| Formula | Symmetry | System | Method | Remark | Result |
|---|---|---|---|---|---|
| Ru3LaB2 | P6/mmm | 99Ru nuclear gamma resonance (NGR) spectrum | r2SCAN | - | Ru isomer shift δ (vs. Ru metal) -0.20 mm/s; eQV_zz(Ru) 0.60 mm/s; principal EFG component Vzz at the Ru site 7.69 ×10²¹ V/m²; Ru-site field-gradient asymmetry parameter 0.77 |
| V2W4Mo3 | P-3m1 | - | r2SCAN | metallic, and in good metals electrons carry most of the heat | bulk modulus divided by modulus of rigidity 2.25; longitudinal elastic wave velocity (vl) 5.70 km/s; vt 3.01 km/s; Debye velocity 3.37 km/s; TD 405 K; minimum lattice thermal conductivity 1.1 W/mK |
| MnIrPtGa | I-4m2 | - | r2SCAN | - | E_form -0.61 eV/atom |
| C14H18N3OP | Cmc21 | - | r2SCAN+rVV10 | - | average C Bader charge 0.07 e; average H Bader charge 0.10 e; average P Bader charge 3.71 e; average O Bader charge -1.54 e; average N Bader charge -1.64 e |
| V8ZnMg3O16 | C2 | - | r2SCAN+U | - | C11 250 GPa; C12 146 GPa; C13 140 GPa; C22 249 GPa; C23 146 GPa; C33 251 GPa |
| K2SnTe3 | Cmce | - | r2SCAN with spin–orbit coupling | - | SOC-induced valence-band spin splitting 0.00 meV; valence-band spin-splitting coefficient α 0.00 eV Å; spin-orbit-induced spin splitting in the conduction band 0.00 meV; CB spin-splitting coefficient α 0.00 eV Å |
| Ba5P9 | Fdd2 | - | r2SCAN+rVV10 | - | C11 86.1 GPa; C12 28.3 GPa; C13 31.5 GPa; C22 69.8 GPa; C23 24.3 GPa; C33 71.0 GPa |
| Y4GeTe4 | C2/m | - | r2SCAN+rVV10 | - | 4d orbital population per Y atom (occupied states) 1.9; 4s orbital population per Ge atom (occupied states) 1.4; occupied Ge 4s band center relative to the Fermi level -7.85 eV; 4p orbital population per Ge atom (occupied states) 3.4; occupied Ge 4p band center relative to the Fermi level -1.38 eV; 5s orbital population per Te atom (occupied states) 1.7 |
| Ba6NiAg | P-31c | - | r2SCAN | - | C11 21.2 GPa; C12 7.5 GPa; C13 6.1 GPa; C33 23.9 GPa; C44 5.3 GPa; C15 -1.8 GPa |
| Tl4PdP2S8 | P-1 | - | r2SCAN+rVV10 | - | mean atomic volume 24.7 Å^3/atom |
| AuHgRb2I6 | C2/m | - | r2SCAN+rVV10 shifted to the HSE06 gap | - | long-wavelength limit of the optical refractive index n∞ 2.88; clamped-ion dielectric permittivity ε(∞) 8.32; optical constant n at 589 nm 2.68; long-wavelength refractive-index anisotropy 1.404; optical anisotropy Δn (589 nm) 0.711; direct-transition absorption onset at α = 1 × 10⁴ cm⁻¹ 0.79 eV |
| MoCsF5 | C2/c | - | r2SCAN+U shifted to the HSE06 gap | - | long-wavelength limit of the optical refractive index n∞ 1.55; clamped-ion dielectric permittivity ε(∞) 2.41; optical constant n at 589 nm 1.57; long-wavelength refractive-index anisotropy 0.063; optical anisotropy Δn (589 nm) 0.067; Abbe's number 41 |
| LaAl(BO3)2 | R-3 | - | r2SCAN | - | shear modulus G 61.7 GPa; modulus of elasticity in tension 164 GPa; lateral contraction ratio ν 0.33; density ρ 4.46 g cm⁻³; bulk modulus under hydrostatic loading 154 GPa; A^U 3.1 |
| ZnNi4Ti3 | R-3m | - | r2SCAN | - | E_form -0.38 eV/atom |
| lanthanum sulfide | P21/m | - | r2SCAN+rVV10 shifted to the HSE06 gap | - | calculated energy difference ΔE (absorption onset minus band gap) 0.77 eV; direct-transition absorption onset at α = 10 × 10⁴ cm⁻¹ 3.60 eV; direct-transition absorption coefficient α(589 nm) 0.00 per μm; limiting efficiency of a 0.5-micrometre-thick solar cell based on the direct absorption spectrum 6.7 % |
| ScAgSrTe2Se | Cmcm | - | HSE06 | - | calculated energy band gap 1.25 eV |
| AgBOF2 | P21/c | - | r2SCAN | - | 4d orbital population per Ag atom (occupied states) 10; centroid of the occupied Ag 4d PDOS (E_VBM = 0) -1.05 eV; 2p orbital population per B atom (occupied states) 0.9; centroid of the occupied B 2p PDOS (E_VBM = 0) -6.79 eV; 2p orbital population per O atom (occupied states) 5.0; centroid of the occupied O 2p PDOS (E_VBM = 0) -4.08 eV |
| V(BF4)2 | C2/m | - | r2SCAN+U+rVV10 | - | mean atomic volume 11.5 Å^3/atom |
| Cd2RhSr | Cmcm | - | r2SCAN | - | bandwidth of hyperbolic dispersion 0.00 eV; mean ε2 over 800–2500 nm (interband only, no Drude term) 35 |
| PtNiSi2 | P21/m | - | r2SCAN | - | C44 84.3 GPa; C55 124 GPa; C66 101 GPa; C15 -7.2 GPa; C25 -8.5 GPa; C35 -5.4 GPa |
| HgAu2Rb8O | P-1 | - | r2SCAN | - | average Rb Bader charge 0.60 e; average Au Bader charge -1.07 e; average Hg Bader charge -1.16 e; average O Bader charge -1.50 e |
| In3MnY8 | P63mc | - | r2SCAN | - | site-resolved magnetic moment (Mn) 4.01 μB; site-resolved magnetic moment (In) 0.04 μB |
| Ga2MnMgO6 | R3 | - | r2SCAN+U | - | E_form -2.26 eV/atom |
| NaSrCrH6 | F-43m | - | r2SCAN | - | total magnetic moment per atom 0.00 Bohr magnetons per atom |
| PdLaSb | F-43m | - | r2SCAN+rVV10 | - | linear pressure coefficient of Eg 2.0 meV/GPa; calculated V(dE_g/dV) -0.18 eV; calculated rate of change of the minimum vertical gap with the natural logarithm of volume -0.55 eV; bulk modulus under hydrostatic loading 86.4 GPa |
| La4CaTe5 | I4/mmm | - | r2SCAN+rVV10 | - | mean atomic volume 33.4 Å^3/atom |
| NbNa2PN4 | I-4 | - | r2SCAN | - | mean Bader atomic volume of sodium 9.2 Å^3; mean Bader atomic volume of niobium 12.1 Å^3; mean Bader atomic volume of phosphorus 3.7 Å^3; mean Bader atomic volume of nitrogen 18.5 Å^3 |
| Ag3P2O7 | Imma | - | r2SCAN | - | P–O nearest-neighbor distance 1.50 Å; Ag–O nearest-neighbor distance 2.15 Å |
| CsZrPS5 | P-1 | - | r2SCAN+rVV10 | - | 5p orbital population per Cs atom (occupied states) 6.0; centroid of the occupied Cs 5p PDOS (E_VBM = 0) -7.22 eV; 4d orbital population per Zr atom (occupied states) 2.6; 3p orbital population per P atom (occupied states) 2.8; 3p orbital population per S atom (occupied states) 4.6; centroid of the occupied S 3p PDOS (E_VBM = 0) -1.96 eV |
| Cs5Tl2Br12 | P-1 | - | r2SCAN+rVV10 | - | μ_0M_s 0.015 T |
| Pb2Cd2EuCa | P3m1 | - | r2SCAN | - | calculated energy band gap 0.00 eV |
| In4Pt | I4/mmm | - | r2SCAN | - | mean atomic volume 24.6 Å^3/atom |